At the r²SCAN level, interstitial C in RuO2 (P42/mnm) (another low site, C next to 3 O, host Ru displaced off the lattice sites, 1.12 Å from the nearest ideal Ru site) (remark: run without spin, though r2SCAN would give the crystal moments) shows a shortest C-O distance of 1.29 Å.